At the DFT-HSE06 level, monoclinic BiInO3 in P2/m shows a computed band gap of 2.54 eV.

At the OFR2 level, cubic SiTe2 in Pa-3 (+1.6% strain applied along the [111] axis) shows a computed band gap of 0.00 eV.

At the DFT-r2SCAN level, Pb4SnS4Te in I4mm (+0.5% uniaxial strain along [100]) shows a computed band gap of 0.68 eV.

According to DD-PBE0, orthorhombic Mg2SnSiN4 in Ama2 has a computed band gap of 2.35 eV.

According to DFT-HSE06, alpha-NbO2 in I41/a (at p = 6 GPa) has a computed band gap of 1.49 eV. In experiments on NbO2 (I41/a) at ambient pressure, the band gap is 0.88 eV.

According to GW (G0W0 from r²SCAN), monoclinic AuCl3 in P21/c (under biaxial strain of -1% in the (001) plane) has a computed band gap of 3.58 eV.

According to DD-r²SCANH, trigonal CsLuZnF6 in P312 (constrained to the CsScZnF6 lattice) has a computed band gap of 11.22 eV.

According to MN15-L, cubic Heusler Mn3Ge has a computed band gap of 0.00 eV. Experiment gives Mn3Ge (phase not stated) a band gap of 0 eV (a metal, no gap).

According to DFT-HSE06, tetragonal Cu3AsTe4 in I-42m (shear strain of +4.5% between the [110] and [001] directions) has a computed band gap of 0.00 eV.

At the DFT-HSE06 level, cubic LaMn3O4 in Pm-3n shows a computed band gap of 0.00 eV.

At the MS-B86bl level, trigonal Pr2O2Se in P-3m1 shows a computed band gap of 0.00 eV.

At the DFT-PBEsol level, monoclinic Fe2Au6Cu in C2/m shows a computed band gap of 0.00 eV.

At the DFT-HSE06 level, orthorhombic Co2Pd2Cu3 in Imm2 shows a computed band gap of 0.00 eV.

At the TASK level, tetragonal Li2CuCl3 in I4/mmm shows a computed band gap of 2.29 eV.

According to HSEsol, monoclinic ordered Ti0.75Zr0.25Ru in C2/m (constrained to the Hf3ZrRu4 lattice) has a computed band gap of 0.00 eV.

According to TM, cubic GeSiO3 in Pm-3m has a computed band gap of 2.40 eV.